DFT results

Formula, Symmetry, Case, Method, Remark, Result
Pd5Ag, #12, ε_biax = +1% in the (001) plane, DFT-LDA, -, volume per atom 14.6 Å³/atom
Sc2Pd2Pb, #127, ε_biax = +3% in the (110) plane, r²SCAN+SOC, -, electronic DOS in a window of about ±0.2 eV centered on the Fermi energy 0.566 states/eV per atom
wolframite-type manganese molybdate, #13, ε_biax = -0.75% in the (001) plane, r2SCAN meta-GGA, -, maximum atom-resolved spin moment 4.373 Bohr magnetons; E(ε) − E(0) 0.897 meV atom⁻¹; direction-averaged in-plane stress σ_ip (positive for tension) -1.590 GPa
Au3TaTe4, #111, ε_biax = -1% in the (001) plane, r2SCAN meta-GGA, -, lattice parameter a 6.104 Å; unit-cell parameter c 6.123 Å; ρ 9.332 g cm⁻³; mean nearest-neighbour distance 2.716 Å; shortest Ta nearest-neighbour distance 2.651 Å; first-shell Ta bond distance (max.) 3.062 Å
MnFeCo3PtNi2, #10, ε_biax = +3.6% in the (001) plane, rVV10, -, net magnetic moment μ 1.50 μ_B/atom
rubidium tetrafluoroaurate (RbAuF4), #123, lattice fixed to that of CsAuF4, DFT (PBEsol), -, electronic DOS in a window of about ±0.2 eV centered on the Fermi energy 0.164 states/eV per atom
LuNi4Ga2Al, #166, -, SevenNet-0 (machine-learned potential), -, ΔE_f -0.53 eV atom⁻¹
Nb4P5, #87, ε_biax = +1% in the (001) plane, DFT (PBEsol), -, volume per atom 16.8 Å³/atom
Mg3N2, P-3m1, "+3% biaxial strain in the (11-20) plane, other dimensions held", r2SCAN meta-GGA, -, harmonic mean of the directional hole effective masses 0.436 m0; E(ε) − E(0) 16.05 meV atom⁻¹; direction-averaged in-plane stress σ_ip (positive for tension) 7.040 GPa
Sc2ZnSb4, #115, "+1.6% biaxial strain parallel to (001), zero out-of-plane strain", DFT (PBEsol), "doubtful: the k-mesh, or the interpolation on it, may be too coarse", electronic DOS in a window of about ±0.2 eV centered on the Fermi energy 0.345 states/eV per atom
ZrWCSi, #160, -, DFT (PBEsol), -, electronic DOS in a window of about ±0.2 eV centered on the Fermi energy 0.405 states/eV per atom; mean carrier speed at the Fermi energy 3.576 10⁵ m/s
Cu2HgHfS3Se, #8, -, TPSS, -, computed min. direct gap 0.718 eV